orthorhombic ordered Hf0.5Ti0.5S2(010) surface (space group #65), 16.8-Å-thick slab by HSE06 → EA 5.69 eV
rhombohedral GeBi2Te4 (space group #166), 2D form, thickness of 2 layers by vdW-DF-cx → EA 4.44 eV
ferroelectric LiTaO3 (space group R3c), (11-20) surface, 7.8 Å film by revPBE → EA 3.63 eV
rhombohedral CdCl2 (space group #166), 2D form, thickness of 2 layers by PBEsol+D3(BJ) → EA 3.77 eV
rhombohedral ordered GaSe0.5S0.5 (space group #160), 2D form, thickness of 3 layers by PBE+D3(BJ) (remark: doubtful) → EA 3.77 eV
β-Si3N4(0001) surface (space group #176), 7.3-Å-thick slab by r2SCAN → EA 3.64 eV; vs measured: Si3N4 (amorphous): electron affinity 2.1 eV
HfZr2SeS5, sheet by PBEsol → EA 5.28 eV
cubic AlN(110) surface (space group #225), 15.7-Å-thick slab by HSE06 → EA 2.96 eV; vs measured: AlN (phase not stated): electron affinity 1.9 eV (clean surface, approximate)
monoclinic Bi3SbSeTe5 (space group #8), 2D form, thickness of 2 layers by optB88-vdW (remark: doubtful) → EA 4.38 eV
anatase TiO2 (space group I41/amd), (110) surface, 6.7 Å film by LDA → EA 4.59 eV; vs measured: TiO2 (anatase, I41/amd): electron affinity 4.2 eV
r-BN (space group #160), 2D form, thickness 1 layer by HSE06@PBE → EA 0.98 eV; vs measured: BN (cubic, F-43m): electron affinity -0.3 eV
AlGaSeS, sheet by SCAN (remark: doubtful) → EA 3.83 eV
WRuO4 (space group P-421m), (100) surface, 4.8 Å film by PBEsol → EA 4.99 eV
Ga2AlN3 (space group P3m1), (11-20) surface, 6.3 Å film by PBE0@PBE → EA 3.21 eV
trigonal SnZnAs2(11-20) surface (space group #156), 4.2-Å-thick slab by HSEsol → EA 3.92 eV
monoclinic ordered Ge0.5Si0.5O2(001) surface (space group #4), 21.1-Å-thick slab by PW91 → EA 5.33 eV
monoclinic ordered GaTe0.5Se0.5 (space group #8), 2D form, thickness of 2 layers by PBE+D3(BJ) (remark: doubtful) → EA 3.99 eV
diamond cubic Si(001) surface (space group #227), H-terminated 5.4 Å slab by LDA → EA 3.61 eV
trigonal ordered Cd0.5Zn0.5Se(11-20) surface (space group #156), 8.3-Å-thick slab by HSE06@PBE → EA 3.78 eV
tetragonal Li3PSe4(100) surface (space group #121), 14.9-Å-thick slab by HSE06 → EA 3.75 eV
rhombohedral ordered Sr0.5Ca0.5Br2(11-20) surface (space group #166), 10.4-Å-thick slab by PBE → EA 2.24 eV
SrHBr (space group P4/nmm), (100) surface, 6.3 Å film by HSE06@PBE → EA 1.28 eV
orthorhombic InSc3YN5(010) surface (space group #44), 9.2-Å-thick slab by PBE → EA 2.98 eV
ordered W0.5Mo0.5S2, 2D form by PBEsol+U → EA 4.06 eV